Computed values

Crystal & Symmetry & Case & Method & Result \\
\hline
ZrTeS & #156 & - & r²SCAN+rVV10 & calculated layer band gap 0.16 eV; calculated layer least direct gap 0.55 eV; calculated layer band gap with spin-orbit coupling 0.00 eV \\
In2Cr3O8 (indium chromium oxide) & #12 & - & DFT-r2SCAN & volume 11 Å³ per atom \\
BaHfN2 (barium hafnium nitride) & #129 & C substituting for N (C_N), Wyckoff site 2a, x = 0.75, y = 0.25, z = 0 & DFT-HSE06 & transition level above valence band (0/-1) 0.49 eV; transition level below conduction band (0/-1) 1.79 eV \\
SnSi2O6 & #15 & (11-1) surface plane, top layer O, then Si, from the bulk band edges & DFT-r2SCAN & ionization potential 8.8 eV \\